- Cs3TaO4(100) surface (No. 121), 15.3-Å-thick slab: r²SCAN+D3(BJ)-ATM conduction band minimum below the vacuum level 1.6 eV
- Ni6SnTeSe (I4mm), (100) surface, 3.7 Å film: HSEsol (remark: doubtful: it includes the strain energy of another functional's geometry) surface formation energy 1.4 J/m^2
- CaTiO3 (R-3), (10-11) surface, 13.1 Å film: r²SCAN+rVV10 VBM depth below vacuum 5.3 eV
- PH4I (No. 129), atomically thin sheet, number of layers: 1: r²SCAN+D4 (remark: doubtful: it includes the strain energy of another functional's geometry) formation energy -0.1 eV per atom
- Hf2ZrCoCu2Al3 (No. 38): PBEsol formation energy -0.5 eV per atom
- Ni2Cu3Al4In (Cm): HISS density of states within about 0.4 eV of the Fermi energy 0.214 states/eV per atom
- CaY2Pd(110) surface (No. 123), 10.0-Å-thick slab: TM (remark: doubtful: it includes the strain energy of another functional's geometry) surface formation energy 0.9 J/m^2
- SrCuTeO6 (No. 149), neutral tellurium interstitial (Te_i), 27 atoms per supercell: r²SCAN+D3(BJ)-ATM density of states within about 0.4 eV of the Fermi energy 0.074 states/eV per atom, spin polarization ratio near the Fermi energy -98.30 %, total spin magnetic moment of the cell 3 μB, maximum spin magnetic moment on a single atom 0.714 μB